Calculated properties

When Sr2Pd5As2 in P4/mmm is calculated with DFT (r2SCAN), the mean Bader charge on strontium atoms is 1.40 e, the mean Bader charge on palladium atoms is -0.46 e and the mean Bader charge on arsenic atoms is -0.26 e. We ran r2SCAN+U on CrRuO4 in I41md and found that its chromium electric field gradient (Vzz) is 1.17 ×10²¹ V/m², its electric field gradient asymmetry η at the chromium nucleus is 0.25, its magnitude of CQ(Cr) is 4.23 MHz, its highest Cr NQR frequency is 2.13 MHz, its ruthenium electric field gradient (Vzz) is 2.98 ×10²¹ V/m² and its electric field gradient asymmetry η at the ruthenium nucleus is 0.32. We ran DFT (r2SCAN) on Y3Ni8Sn in R3m and found that its orbital-resolved DOS at EF for Y 4d (eV⁻¹ per Y atom) is 0.47, its orbital-resolved DOS at EF for Ni 3d (eV⁻¹ per Ni atom) is 0.76, its orbital-resolved DOS at EF for Sn 5s (eV⁻¹ per Sn atom) is 0.034 and its orbital-resolved DOS at EF for Sn 5p (eV⁻¹ per Sn atom) is 0.65. When Ti6MnSn2 in P-62m is calculated with DFT (r2SCAN), the orbital-resolved DOS at EF for Ti 3d (eV⁻¹ per Ti atom) is 0.74, the orbital-resolved DOS at EF for Mn 3d (eV⁻¹ per Mn atom) is 0.70, the orbital-resolved DOS at EF for Sn 5s (eV⁻¹ per Sn atom) is 0.010 and the orbital-resolved DOS at EF for Sn 5p (eV⁻¹ per Sn atom) is 0.11. When Hf2PdSb3 in P-4m2 is calculated with DFT (r2SCAN), the mean Bader charge on hafnium atoms is 1.56 e, the mean Bader charge on palladium atoms is -0.69 e and the mean Bader charge on antimony atoms is -0.81 e. We ran DFT (r2SCAN) on ordered Ba0.5Ca1.5Ag in C2/m and found that its mean Bader basin volume V_Bader of Ba is 33.0 Å³, its mean Bader basin volume V_Bader of Ca is 24.5 Å³ and its mean Bader basin volume V_Bader of Ag is 52.4 Å³. When TaBr4F6 in P21/c is calculated with r2SCAN+rVV10, the minimum tantalum–fluorine bond distance d_min is 1.89 Å and the shortest Br–Br distance is 2.25 Å. We ran r2SCAN+rVV10 on K2LaUS4 in P2/m and found that its net magnetization is 0.38 μB/atom.